r2SCAN run on K2YO2 [P-3m1, no. 164], (01-12) face finished: work function φ = 2.28 eV
r2SCAN+rVV10 run on B3AsSe2 [P3m1, no. 156] finished: E_f = -0.13 eV per atom
HSE06 run on lead zirconium oxide (PbZrO3) [Pbam, no. 55], without spin polarization finished: calculated lowest direct bandgap = 3.93 eV, volumetric mass density = 8.03 g/cm³; vs measured: PbZrO3 (Pbam): density = 8.3 g/cm³
PBEsol run on SrNi2Ge [P6_3/mmc, no. 194] finished: rigidity modulus = 36 GPa, tensile modulus = 93 GPa